First-principles data

With r2SCAN shifted to the HSE06 gap, we obtain for Li2Al(CO3)(PO4) [P21/m] a refractive index at 589 nm (along b) of 1.52, a refractive index at 589 nm (nearly perpendicular to the bc plane) of 1.59 and a refractive index at 589 nm (at 5° from c) of 1.61. Calculations on Mg₂ScNbO₆ [R3] with r2SCAN shifted to the HSE06 gap yield a refractive index at long wavelengths of 2.00, an electronic permittivity of 3.99, a refractive index at 589 nm of 2.04, a birefringence at long wavelengths of 0.056, a birefringence at 589 nm of 0.060 and a Abbe number of 34. With r2SCAN+U shifted to the HSE06 gap, we obtain for GaUCl₅ [C2/c] an onset of direct absorption at 1 per μm of 3.39 eV, a calculated onset above band gap of 0.44 eV, an onset of direct absorption at 10 per μm of 3.99 eV, a direct absorption at 589 nm of 0.00 per μm and an efficiency of an ideal solar cell 0.5 μm thick by direct absorption of 2.5 %. Calculations on Pt8In2As [P4/mmm] with r²SCAN yield a resistivity times mean free path along worst axis of 24.0 ×10⁻¹⁶ Ω m². Calculations on Pd4AuZn3 [P4/mmm] with r²SCAN yield a mean Bader basin volume (Pd) of 16.2 Å³, a mean Bader basin volume (Au) of 18.3 Å³ and a mean Bader basin volume (Zn) of 11.1 Å³. With r2SCAN + spin-orbit coupling, we obtain for C9H5Cl2NO [P2/c] a valence spin splitting of 0.00 meV, a valence spin splitting coefficient α of 0.00 eV Å, a conduction spin splitting of 0.00 meV and a conduction spin splitting coefficient α of 0.00 eV Å. Calculations on K₄Zn₃SnF₁₂ [Im3̄m] with r²SCAN yield an energy above hull of 77 meV/atom, a cohesive energy of 3.81 eV/atom, a density of 3.90 g/cm³ and a formation energy with spin-orbit coupling of -2.726 eV/atom. Calculations on Zr2RhPd [Amm2] with r²SCAN yield an interband ε2 (0.5 eV) of 66, an interband ε2 (0.75 eV) of 45, an interband ε2 (1 eV) of 32, an interband ε2 (1.25 eV) of 26, an interband ε2 (1.5 eV) of 24 and an interband ε2 (2 eV) of 20.